Calculated properties

formula; space group; system; method; surface energy [J/m²]
Ru3Ni(11-20); P-6m2, no. 187; thickness t = 6.7 Å; r2SCAN meta-GGA; 3.21
LiMgCl2Br; P21/m; (010) surface, 11.3 Å film; r2SCAN+D3(BJ); 0.39